| Formula | Symmetry | System | Functional | Remark | Mean transverse normal strain [%] |
|---|---|---|---|---|---|
| CoAg2Al3 | P3m1 | -2% uniaxial strain along [1-100] | PBE | - | 0.774 |
| 21R-SiC | R3m | +4.5% uniaxial strain along [1-100] | PBEsol | - | -0.609 |
| Mn3NiN | P4/mmm | -0.5% uniaxial strain along [110] | PBEsol | doubtful | 0.140 |
| Pb2ZrNbO6 | P4/mmm, no. 123 | +3% uniaxial strain along [110] | PBEsol | - | -1.073 |
| EuSrSeTe | R3m, no. 160 | -1.5% uniaxial strain along [0001] | PBE | - | 0.454 |
| MnFeNi6 | P4/mmm, no. 123 | +1% uniaxial strain along [001] | LDA | - | -0.351 |
| Ta3WC4 | R-3m, no. 166 | -1% uniaxial strain along [0001] | PBEsol | - | 0.293 |
| Fe6CoPt | P4/mmm, no. 123 | -3.6% uniaxial strain along [110] | PBE | - | 1.366 |
| Pb3STe2 | I4/mmm, no. 139 | +1.2% uniaxial strain along [001] | PBEsol | - | -0.084 |
| GaAlN2 | P3m1, no. 156 | +1% uniaxial strain along [0001] | PBEsol | - | -0.190 |
| Ge5Si9 | R3m, no. 160 | +1.5% uniaxial strain along [0001] | PBE | - | -0.218 |
| NaAgO | I4/mmm, no. 139 | -1% uniaxial strain along [001] | PBE | - | 0.185 |
| Ti2CN | R-3m | +0.8% uniaxial strain along [0001] | PBEsol | - | -0.181 |
| TaVN2 | P-6, no. 174 | -0.75% uniaxial strain along [1-100] | PBE | - | 0.198 |
| CoAg2Cu | R3m, no. 160 | -1% uniaxial strain along [0001] | PBE | - | 0.247 |
| HgZnSe2 | P3m1, no. 156 | +2% uniaxial strain along [0001] | PBEsol | - | -0.634 |